the gas-phase dissociation SeCl(OEt)⁻ → Se(OEt)⁻ + Cl by ωB97M-V//ωB97X-D3(BJ) (remark: not checked against measurements) -> energy of dissociation at 0 K 2.51 eV
the gas-phase dissociation Hf(OMe)3⁺ → Hf(OMe)2⁺ + OCH3 by ωB97M-V//ωB97X-D3(BJ) (remark: not checked against measurements) -> energy of dissociation at 0 K 5.10 eV
unimolecular decomposition OsO2F2⁻ → F⁻ + OsO2F in vacuum by ωB97M-V//ωB97X-D3(BJ) (remark: not checked against measurements) -> energy of dissociation at 0 K 3.06 eV
gas-phase dissociation Rh(Me-amd)(C2H4)⁺ → Rh(C2H4)⁺ + Me-amd, Me-amd: N,N'-dimethylacetamidinato by ωB97M-V//ωB97X-D3(BJ) (remark: not checked against measurements) -> energy of dissociation at 0 K 3.59 eV
the gas-phase dissociation RuCl3(OH)⁺ → RuCl2(OH) + Cl⁺ by ωB97M-V//ωB97X-D3(BJ) (remark: not checked against measurements; a ground state's spin is unsure) -> energy of dissociation at 0 K 5.84 eV
gas-phase unimolecular decomposition of the SiOBr2 cation to SiOBr + Br⁺ by ωB97M-V//ωB97X-D3(BJ) (remark: not checked against measurements) -> energy of dissociation at 0 K 4.87 eV
gas-phase dissociation Si(O)HMe⁺ → Si(O)H + CH3⁺ by ωB97M-V//ωB97X-D3(BJ) (remark: not checked against measurements; the ion is at best metastable) -> energy of dissociation at 0 K 3.49 eV
the gas-phase dissociation GeMe2(tBu)⁺ → GeMe(tBu)⁺ + CH3 by ωB97M-V//ωB97X-D3(BJ) (remark: not checked against measurements) -> energy of dissociation at 0 K 3.40 eV
the gas-phase dissociation MoCl3I⁺ → MoCl3 + I⁺ by ωB97M-V//ωB97X-D3(BJ) (remark: not checked against measurements; includes a large, rough spin-orbit shift) -> energy of dissociation at 0 K 3.53 eV
unimolecular decomposition WH2Cl2⁻ → H⁻ + WHCl2 in vacuum by ωB97M-V//ωB97X-D3(BJ) (remark: not checked against measurements) -> energy of dissociation at 0 K 3.97 eV
gas-phase dissociation SH(NMe2)⁻ (in loosely held pieces) → S(NMe2) + H⁻ by ωB97M-V//ωB97X-D3(BJ) (remark: not checked against measurements) -> energy of dissociation at 0 K 2.28 eV
unimolecular decomposition RuI2⁻ → I⁻ + RuI in vacuum by ωB97M-V//ωB97X-D3(BJ) (remark: not checked against measurements) -> energy of dissociation at 0 K 2.69 eV
gas-phase dissociation PH2(OMe)⁺ → PH2 + OCH3⁺ (rearranged) by ωB97M-V//ωB97X-D3(BJ) (remark: not checked against measurements) -> energy of dissociation at 0 K 1.65 eV
the gas-phase dissociation ZrCl4(NCMe)⁺ → ZrCl3(NCMe) + Cl⁺, NCMe: acetonitrile by ωB97M-V//ωB97X-D3(BJ) (remark: not checked against measurements) -> energy of dissociation at 0 K 7.97 eV
the gas-phase dissociation MeOCH2CH2OMe⁺ → CH3OCHCH2OCH3 + H⁺, parent molecule: 1,2-dimethoxyethane by ωB97M-V//ωB97X-D3(BJ) (remark: not checked against measurements) -> energy of dissociation at 0 K 8.54 eV
gas-phase dissociation SnMe2(iPr)⁻ → SnMe2 + iPr⁻ by ωB97M-V//ωB97X-D3(BJ) (remark: not checked against measurements) -> energy of dissociation at 0 K 3.26 eV
the gas-phase dissociation GeMe(NMe2)⁺ → Ge(NMe2)⁺ + CH3 by ωB97M-V//ωB97X-D3(BJ) (remark: not checked against measurements) -> energy of dissociation at 0 K 1.26 eV
gas-phase dissociation FeCp(OH)⁻ → FeCp + OH⁻ by ωB97M-V//ωB97X-D3(BJ) (remark: not checked against measurements; a ground state's spin is unsure) -> energy of dissociation at 0 K 3.58 eV
the gas-phase dissociation MoOFCl⁺ → MoOF⁺ + Cl by ωB97M-V//ωB97X-D3(BJ) (remark: not checked against measurements) -> energy of dissociation at 0 K 3.28 eV
gas-phase dissociation ZrCpF3⁻ → ZrF3⁻ + Cp by ωB97M-V//ωB97X-D3(BJ) (remark: not checked against measurements) -> energy of dissociation at 0 K 3.37 eV
dissociation of SbHF⁻ into SbF⁻ and H in the gas phase by ωB97M-V//ωB97X-D3(BJ) (remark: not checked against measurements) -> energy of dissociation at 0 K 2.64 eV
the gas-phase dissociation MoMeCl2⁻ → MoMeCl⁻ + Cl by ωB97M-V//ωB97X-D3(BJ) (remark: not checked against measurements) -> energy of dissociation at 0 K 4.72 eV
gas-phase dissociation Si(OMe)3(OPh)⁺ → Si(OMe)2(OPh)⁺ + OCH3 by ωB97M-V//ωB97X-D3(BJ) (remark: not checked against measurements) -> energy of dissociation at 0 K 3.52 eV
bond cleavage in isolated AgO⁻ to give Ag + O⁻ by ωB97M-V//ωB97X-D3(BJ) (remark: not checked against measurements; may be wrong, to judge by measurements) -> energy of dissociation at 0 K 1.80 eV
gas-phase unimolecular decomposition of the BCl3 cation to BCl2 + Cl⁺ by ωB97M-V//ωB97X-D3(BJ) (remark: not checked against measurements) -> energy of dissociation at 0 K 6.74 eV
unimolecular decomposition of the isolated Se(NCO)2 cation to Se(NCO) + NCO⁺ by ωB97M-V//ωB97X-D3(BJ) (remark: not checked against measurements) -> energy of dissociation at 0 K 5.31 eV
unimolecular decomposition IrO2Br⁻ → O⁻ + IrOBr in vacuum by ωB97M-V//ωB97X-D3(BJ) (remark: not checked against measurements; unsure, as CCSD(T) disagrees) -> energy of dissociation at 0 K 5.98 eV
MnS⁺ → S⁺ + Mn (gas phase) by ωB97M-V//ωB97X-D3(BJ) (remark: not checked against measurements; spin-contaminated) -> energy of dissociation at 0 K 5.17 eV
gas-phase dissociation Si(NEtMe)(OMe)2⁻ → Si(OMe)2 + NEtMe⁻ by ωB97M-V//ωB97X-D3(BJ) (remark: not checked against measurements) -> energy of dissociation at 0 K 2.58 eV
dissociation of NbO2Cl⁻ into NbO2⁻ and Cl in the gas phase by ωB97M-V//ωB97X-D3(BJ) (remark: not checked against measurements; spin-contaminated) -> energy of dissociation at 0 K 5.47 eV
the gas-phase dissociation InMe(OH)2⁻ → InMe(OH)⁻ + OH by ωB97M-V//ωB97X-D3(BJ) (remark: not checked against measurements) -> energy of dissociation at 0 K 2.86 eV
the gas-phase dissociation SnOI⁻ → SnO + I⁻ by ωB97M-V//ωB97X-D3(BJ) (remark: not checked against measurements) -> energy of dissociation at 0 K 1.12 eV